{"formula": "CaPbHf2O6", "sg": "Imm2", "case": "+1% biaxial strain in the (100) plane", "xc": "r²SCAN", "longest Pb bond length in the first coordination shell [Å]": 2.614, "strain perpendicular to the (100) plane [%]": -0.725}
{"formula": "HgCd3S3Se", "sg": "R3m", "xc": "r²SCAN", "remark": "without LO-TO splitting", "highest-frequency Γ mode without LO–TO splitting [1/cm]": 291}